First-principles data

## SrAs3 in C2/m
r²SCAN+rVV10 results
Sr-projected ⟨ω<sub>ph</sub>⟩: 108 1/cm
As-projected ⟨ω<sub>ph</sub>⟩: 155 1/cm

## rhombohedral KDyS<sub>2</sub> in R-3m, hole-type charge carriers
HSE results
Seebeck coefficient (1e+18 cm⁻³ doping, 300 K): 558 μV/K
Seebeck coefficient (1e+19 cm⁻³ doping, 300 K): 362 μV/K
Seebeck coefficient (1e+20 cm⁻³ doping, 300 K): 178 μV/K
Seebeck coefficient (1e+21 cm⁻³ doping, 300 K): 42 μV/K

## hexagonal Sr<sub>3</sub>CrN<sub>3</sub> in P6<sub>3</sub>/m, hole-type charge carriers
HSE06+SOC results
Seebeck coefficient (1e+18 cm⁻³ doping, 300 K): -6 μV/K
Seebeck coefficient (1e+19 cm⁻³ doping, 300 K): -6 μV/K
Seebeck coefficient (1e+20 cm⁻³ doping, 300 K): -7 μV/K
Seebeck coefficient (1e+21 cm⁻³ doping, 300 K): 1 μV/K

## orthorhombic NbNiTe<sub>5</sub> in Cmcm
HSE06+SOC results
intrinsic carrier conc. (T = 300 K): 2.8e+21 cm⁻³
intrinsic carrier conc. (T = 600 K): 2.9e+21 cm⁻³
intrinsic carrier conc. (T = 900 K): 2.9e+21 cm⁻³

## hexagonal ordered Ba<sub>0.5</sub>Ca<sub>0.5</sub>As in P-6m2
r²SCAN+rVV10 results
1D u<sub>rms</sub>(Ba) at 298 K: 0.099 Å
1D u<sub>rms</sub>(Ca) at 298 K: 0.099 Å
1D u<sub>rms</sub>(As) at 298 K: 0.102 Å

## tetragonal RbMnAs in P4/nmm, at 300 K
r²SCAN+rVV10 results
phonon frequency at which cumulative κ<sub>lat</sub> reaches 50% of the total: 50 1/cm
phonon frequency at which cumulative κ<sub>lat</sub> reaches 90% of the total: 104 1/cm

## cubic Pb2ScTaO6 in Fm-3m, electrons
r²SCAN+SOC results
Seebeck coefficient (1e+18 cm⁻³ doping, 300 K): -447 μV/K
Seebeck coefficient (1e+19 cm⁻³ doping, 300 K): -254 μV/K
Seebeck coefficient (1e+20 cm⁻³ doping, 300 K): -94 μV/K
Seebeck coefficient (1e+21 cm⁻³ doping, 300 K): -25 μV/K

## orthorhombic SrCaZnSb<sub>2</sub> in Cmc2<sub>1</sub>
r²SCAN+rVV10 results
upper limit on the depth of the polar energy well: 40.7 meV/atom
energy of the nonpolar reference structure relative to the polar phase: 40.7 meV/atom